## bare α-quartz SiO2(0001), closed by siloxane bridges, band of the antisymmetric C-H stretch of CH3 bonded to C (the higher in wavenumber of 2 such; one mode per cell) at the reacting site after the step Hf(NEtMe)4 → Hf(NEtMe)3* + NEtMe*, A_cell = 1.4 nm²
r2SCAN+rVV10 results
remark: such values missed their lab check in r2SCAN+rVV10; the product may have lower forms
harmonic normal-mode frequency: 3134 cm-1
anharmonic wavenumber estimated from a Morse potential: 3006 cm-1
harmonic frequency of the deuterated isotopologue (D replacing H): 2321 cm-1

## water-induced Si–Ge bond scission in aqueous Si(GeH3)3-GeH3 (a molecular model of SiGe), pure water, 3 explicit water molecules added, associative alternative to the lowest pathway identified
PBE0-D3(BJ)/SMD//B3LYP-D4 results
remark: this method missed its lab check; ωB97M-V's barriers for Ge and SiGe are far above those from measured etch rates
ΔG‡ at 25 °C (maximum rise in G from the reactants or any prior minimum): 138.1 kJ/mol

## hydroxylated m-ZrO2(-111), bridging OH coverage 4.5 nm⁻², reaction O-H* + Ru(dmbd)(CO)3 → O-Ru(CO)3(dmbd·H)* (Ru(dmbd)(CO)3 = tricarbonyl(2,3-dimethylbutadiene)ruthenium), slab cell with a surface area of 1.33 nm²
r2SCAN+rVV10 results
transition-state Bader charge of the reacting O atom: -1.22 e
transition-state Bader charge of the reacting H atom: 0.38 e
transition-state Bader charge of the reacting Ru atom: 1.10 e
transition-state Bader charge of the reacting C atom: -0.35 e

## Al-doped tetragonal (P42/nmc) ZrO2 with Al on 18.8% of cation sites and compensating vacancies on 4.69% of O sites, cell and ions relaxed to zero stress, single Zr26Al6O61 SQS cell
DFT-r2SCAN results
remark: not checked against measurements; the tetragonal cell is distorted, and is tetragonal only on average
min(a_pc, b_pc, c_pc): 5.022 Å
intermediate edge length of the pseudocubic cell: 5.075 Å
largest pseudocubic lattice parameter: 5.188 Å

## O solute at an asymmetric (10 -9 -1 7)/(5 -11 6 7) boundary (θ = 22°) in HCP Ru, lowest-energy decoration found, 3.37 solute atoms per nm²
LAK + Landauer transport results
remark: the same calculation in r2SCAN missed its lab check on pure metals' clean boundaries; a lower structure may exist
excess specific resistance relative to the clean boundary: 0.144 fΩ m²
resistance-area product: 0.808 fΩ m²
mean electron reflection probability for incidence from the (10 -9 -1 7) grain: 55.8 %
mean electron reflection probability for incidence from the (5 -11 6 7) grain: 56.8 %
G/A (Landauer): 0.6964 ×10¹⁵ S/m²

## elementary step *N2H4 → 2 *NH2 on Mo(110) in the presence of 1.7 preadsorbed (CH3)3CN species per nm², lateral cell area: 1.75 nm²
harmonic transition-state theory on RPBE//rev-vdW-DF2 results
log10 k_f(200 °C) in s⁻¹: 11.8
log10 k_f(300 °C) in s⁻¹: 12.1
log10 k_f(400 °C) in s⁻¹: 12.3
log10 of the backward rate constant in site⁻¹ s⁻¹ at 300 °C and unit coverages: -12.5

## sublimation 1/2 Ga2(OSiMe3)2H4(s) → GaC3H11OSi(g), molecular solid, space group: C2/c, formula units per primitive cell: 2, packing: hypothetical, from the Al analog
PBE0-D4//rev-vdW-DF2 results
remark: the same calculation in rev-vdW-DF2 missed its lab check on differences between like compounds
static sublimation energy without vibrational contributions: 146.3 kJ/mol
heat of sublimation at 298 K (approximated as static energy − 2RT): 141.3 kJ/mol

## CuAl2 (1 1 0) (I4/mcm, tetragonal), outer planes as cut: Al/Cu2/Al/Al2 at depths of 0.0/0.8/1.6/2.9 Å, axes: 6.0 × 6.0 × 4.9 Å
RPBE//rev-vdW-DF2 results
remark: not checked against measurements
surface energy γ (at mid-range chemical potentials): 0.97 J m-2

## Al2Lu (Fd-3m), Al on Lu's site
DFT-r2SCAN results
relaxation volume V_rel calculated with a supercell of 192 lattice sites: -6.0 Å^3
shortest defect–Al distance: 3.22 Å
Bader charge of the Al defect atom: -0.04 e

## bare Cu(111), ordered monolayer of the alkyne C14H26 (R-C≡CH → RCC* + ½ H2, R = dodecyl), 4.55 molecules per nm², 1 per cell
rev-vdW-DF2 results
number of gauche defects in the chains: 0 per cell
mean number of adsorbate–substrate bonds: 3 per molecule
mean bond length between adsorbate C and surface Cu: 2.04 Å

## an O vacancy in a stack of amorphous ZrO2 between Pt(111) electrodes, 5.9 Å from the electrode's outer plane at interface 1, in the amorphous ZrO2, at a site bonded to 3 Zr, 9.9×10¹³ per cm²
DFT-r2SCAN results
remark: one site in one model; the defect moves or rebonds away from this site; includes another atom's leaving its site; only metastable here
defect charge q for the Fermi level at that of the electrode: 2 e
number of electrons donated to the metal gate by the defect, Bader partitioning: 0.73
minimum Zr-Zr distance across the vacant site: 3.52 Å

## Si3N4-covered Si(001), Si atom (bonded to 2 N at 1.65 to 1.77 Å and 2 Si at 2.38 to 2.40 Å; 1.6 Å from the defect's centre; 1.0 Å into the Si from the interface) at an N dangling bond (backed by two Si) (charge -1; 0.3 Å into the amorphous Si3N4 from the interface) in a stack
PBEsol ΔSCF on HSE06 geometries results
remark: atoms' shifts narrowly missed their lab check; one small model of the interface; the frozen core made Si's shifts 12% too large in test molecules
silicon 2p core-electron binding energy relative to its average inside the Si with the defect absent: 0.28 eV
initial-state component of the Si 2p binding-energy shift, referenced to the average peak position inside the pristine silicon: -0.25 eV
final-state component of the Si 2p CLS (vs. defect-free Si interior average): 0.53 eV

## rutile SnO2, substitutional nitrogen impurity at the oxygen site, charge +1, spin 1, about Cs symmetry, nucleus: Sn with 6 O at 2.05 to 2.11 Å, 4.96 Å from the atom with the most spin, mean of 2 alike
PBEsol on HSE06 geometries results
remark: this charge is never the stable one; the isotropic part lacks core polarization
isotropic component of the tin-119 hyperfine tensor: 13.2 MHz
anisotropic ¹¹⁹Sn hyperfine coupling constant b (A∥ = a + 2b): -0.90 MHz

## alpha-Ge, complex formed by a carbon substitutional and a phosphorus substitutional, at the measured lattice, charge -1, atom: Ge with 1 C at 1.94 Å and 3 Ge at 2.45 to 2.51 Å, 1.9 Å from the defect
PBEsol ΔSCF on r2SCAN geometries results
remark: such values missed their lab check; one k-point can split like atoms by about 0.3 eV
Ge 2p core-level shift relative to the perfect crystal: -0.11 eV

## aqueous reaction SiF3-OSi(NH2)3 + H2O (Si-O bond cleavage, silicon oxynitride cluster model), associative pathway in pure water, 3 extra explicit H2O
ωB97M-V/SMD//B3LYP-D4 results
remark: this method missed its lab check; the change with temperature is unreliable; a lower path may exist
ΔG‡ at 80 °C (maximum rise in G from the reactants or any prior minimum): 57.4 kJ/mol
log10 of the Eyring rate constant per bond (s⁻¹) in pure water at 80 °C: 4.4
ΔG‡ at 160 °C (maximum rise in G from the reactants or any prior minimum): 58.7 kJ/mol
log10 of the Eyring rate constant per bond (s⁻¹) in pure water at 160 °C: 5.9

## layered perovskite Sr3Ti2O7 (Ruddlesden-Popper) with 1 K in place of Sr and 1 Ta in place of Ti for every 2 formula units, lowest arrangement found, stress-free, space group Amm2, the ideal Ruddlesden-Popper cell's axes a ≤ b, single domain at 0 K and fixed strain
r2SCAN+rVV10 with PBEsol's Born charges and ε∞ results
remark: this method missed its lab check; the cell is polar, so this may be a frozen ferroelectric's response
large-signal permittivity along b over ±1 MV/cm: 100
electric-field-induced polarisation in the b direction under 1 MV/cm: 8.77 μC/cm2
energy stored per unit volume in a 1 MV/cm field parallel to b: 3.97 J/cm³

## HfO2 (P21/c, monoclinic), baddeleyite-type, a < b < c setting, β = 100°, hydrostatic tensile loading
DFT-r2SCAN results
3B (3 × bulk modulus): 589 GPa

## HfZrO4 (P21, monoclinic), interstitial fluorine atom, ordered phase of the alloy
DFT-HSE06 results
remark: a lower state may be missing; the guest may have taken a host atom's site; the carriers may be the host's own; a charge may not be stable; this method missed its lab check
maximum stable charge state: 3 e

## amorphous InGaZnO4 (cooled at 3 K/ps), O atom (bonded to 3 Ga; 2.57 Å from the defect) at an O vacancy holding two H (charge 0; as two H on metals; the missing O was bonded to 3 Ga; nearest metals Ga at 1.6 Å, Ga at 2.1 Å, Ga at 2.8 Å, Ga at 2.9 Å and Zn at 3.3 Å)
DFT-r2SCAN results
remark: such values missed their lab check; a learned potential made the glass; includes a lasting rearrangement of the glass
¹⁷O QCC (C_Q): 5.25 MHz
asymmetry parameter η of the electric field gradient tensor: 0.43

## perovskite SrTiO3 with 1 Zr for Ti in 4 formula units, (001) film clamped to the lattice of SrMoO3, space group P1, pseudocubic axes a ≤ b, single domain at 0 K and fixed strain
DFT-PBEsol results
remark: the same calculation in r2SCAN+rVV10 missed its lab check; for one orientation of the dopants; the cell is polar, so this may be a frozen ferroelectric's response; omits the quantum motion that keeps real SrTiO3 non-polar
average total (electronic + ionic) dielectric constant: 69.8
total (electronic + ionic) out-of-plane dielectric constant: 50.6
ε_s along a: 76.5
b-axis static k value: 82.3
static dielectric constant along c: 50.6

## C (Fd-3m, cubic), platinum substitutional, q = +1, 1 unpaired spin, defect density 1e20 cm⁻³, without phonon-carrier scattering
r2SCAN + T-matrix and Boltzmann transport results
remark: this method missed its lab check on dopants that give free carriers; leaves out scattering by the defect's spin or reorientation; rough, as its electronic state depends on the k-points; the force constants are rough
average defect scattering rate of 4 THz phonons from mass contrast alone: 33 ns⁻¹
average defect scattering rate of 6 THz phonons from mass contrast alone: 1600 ns⁻¹
average defect scattering rate of 8 THz phonons from mass contrast alone: 210 ns⁻¹
average defect scattering rate of 12 THz phonons from mass contrast alone: 73 ns⁻¹
average defect scattering rate of 16 THz phonons from mass contrast alone: 53 ns⁻¹
average defect scattering rate of 24 THz phonons from mass contrast alone: 76 ns⁻¹

## Ca (single atom) / free-standing 1L h-BN with tetravacancy (1 B + 3 adjacent atoms missing)
HSE06+rVV10 on r2SCAN+rVV10 geometries results
remark: not checked against measurements; leaving the opening costs more
E_b for penetration through the sheet, from the landing site: 0.35 eV

## free pair of neutral zinc and tellurium atoms, putative electronic ground state
scalar-relativistic r2SCAN results
HOMO energy at 2.2 Å: -5.46 eV
HOMO energy at 2.4 Å: -5.30 eV

## the gas-phase dissociation LaCl2(NEtMe) → LaCl(NEtMe) + Cl
PBE0-D3(BJ)//ωB97X-D3(BJ) results
remark: not checked against measurements
bond strength (BDE, 0 K): 5.36 eV